When the etch step (*O)SiF2(CH3) + HF(g) + NH3(g) → *OH + NH3(g) + SiF3(CH3)(g) (HF breaking the last Si-O back bond, with NH3 as the proton's relay) on α-cristobalite SiO2(101) with 4.9 single silanols per nm² (1.63 nm² cell) is calculated with r²SCAN+rVV10 (remark: this method missed its lab check on barriers; a barrierless path may exist; a higher saddle may lie on the way; the saddle covers only a later part of the step), the ETS (relative to separated reactants) is -1.10 eV.

We ran r²SCAN+rVV10 + transition-state theory with a kT/h prefactor on an O vacancy near the interface of a SiO2 layer on the polar faces of GaN (6.1 Å into the amorphous SiO2 from interface 1, the Ga face, (0001), of GaN against SiO2, total charge 0, reaction: Si-Si + HF → Si-F + H-Si) (remark: one path at one site in one model; may include a change elsewhere in the stack; not checked against measurements) and found that its log10 of the ZPE-corrected forward rate constant in s⁻¹ at 125 °C is 0.9, its log10 of the ZPE-corrected forward rate constant in s⁻¹ at 400 °C is 6.0, its log10 of the ZPE-corrected reverse rate constant in s⁻¹ at 125 °C is -35.8 and its log10 of the ZPE-corrected reverse rate constant in s⁻¹ at 400 °C is -15.7.

When a parallel bilayer of CdI2-type ZnCl2 on HfS2 in AbC CaB stacking (sites lettered from the bottom, anions in capitals, strained to a common lattice) is calculated with LDA (remark: not checked against measurements), the ΔE_stack vs. AbC AbC is 49.49 meV per unit cell, the vdW gap d_vdW (atomic plane to atomic plane) is 3.497 Å and the electrostatic potential offset between vacuum plateaus (top minus bottom) is 133.5 mV.

When the band of the antisymmetric B-H stretch of BH2 bonded to two Si (one mode per cell) at the reacting site after the step BH3(g) → BH2* + H* (at neighbouring atoms of two dimers in one row (bare Si and bare Si)) on H/Si(001)-(2×1) (fully covered apart from the reacting sites) (2.4 nm² cell) is calculated with r²SCAN+rVV10 (remark: not checked against measurements; the product may have lower forms), the IIR per cell (E ⊥ surface) is 7.3 km/mol.